r²SCAN run on Si dangling bond (three O back bonds) near the interface of SiO2 with the polar faces of 4H-SiC, 4.6 Å into the amorphous SiO2 from interface 1, the Si face, (0001), of 4H-SiC against SiO2, total charge 0, reaction: Si-H + H2S → Si-SH + H2 (remark: one path at one site in one model; an end point may not be fully relaxed; not checked against measurements) finished: forward barrier = 1.98 eV
r²SCAN run on near-interface O vacancy at Al2O3 on cation-terminated In0.5Ga0.5As(001), 2.0 Å into the amorphous Al2O3 from interface 1, the upper cation-terminated (001) face of In0.5Ga0.5As against Al2O3, total charge +2, reaction: H in the O vacancy + H on a nearby anion → the vacancy + H2 (remark: one path at one site in one model; not checked against measurements) finished: forward barrier = 1.50 eV, reverse barrier = 0.92 eV, reaction energy (final less initial state) = 0.58 eV
HSE06 run on Si dangling bond with three Si back-bonds in the near-interface region of Si(001) covered by HfO2, 0.6 Å into the Si from interface 1, the upper (001) face of Si against HfO2, total charge 0, reaction: Si-H + H2O → Si-OH + H2 (remark: one path at one site in one model; an end point may not be fully relaxed; not checked against measurements) finished: forward barrier = 1.91 eV, reverse barrier = 1.68 eV, reaction energy (final less initial state) = 0.23 eV